## B2 MnZn (Pm-3m)
OFR2 results
mass per unit volume: 7.22 g/cm3
density of states at the Fermi level: 0.45 per eV per atom